Calculations on Na2Cu2ZrTe4 in C2/m with r2SCAN+D3(BJ)-ATM yield a density of electronic states g(E) within roughly 0.2 eV on either side of the Fermi level of 0.114 states/eV per atom.

With PBEsol+U, we obtain for BaTi2Ir2 in I4/mmm a density of electronic states g(E) within roughly 0.2 eV on either side of the Fermi level of 1.021 states/eV per atom.

Calculations on MoWB in Cmcm (lattice parameters set to NbWB values) with hybrid DFT (HSE06) yield a density of electronic states g(E) within roughly 0.2 eV on either side of the Fermi level of 0.324 states/eV per atom.

With DFT (r2SCAN), we obtain for ScRh2NiB in P4/mmm ((110)-plane biaxial strain: -1.5%) a density of electronic states g(E) within roughly 0.2 eV on either side of the Fermi level of 0.055 states/eV per atom, a strain energy of 6.453 meV atom⁻¹ and a mean biaxial stress (tension positive) of -5.360 GPa.

Calculations on Mo2PtCu in Pmm2 with LAK yield a density of electronic states g(E) within roughly 0.2 eV on either side of the Fermi level of 0.507 states/eV per atom and a Fermi velocity averaged over the Fermi surface of 4.345 10⁵ m/s.

Calculations on CsCl-type RuSi in Pm-3m with SCAN yield a density of electronic states g(E) within roughly 0.2 eV on either side of the Fermi level of 0.095 states/eV per atom.

With DFT-LDA, we obtain for CuSnAs2 in I-42d a density of electronic states g(E) within roughly 0.2 eV on either side of the Fermi level of 0.508 states/eV per atom.

Calculations on Y2PtNi in P4/mmm with rev-vdW-DF2 yield a density of electronic states g(E) within roughly 0.2 eV on either side of the Fermi level of 0.647 states/eV per atom.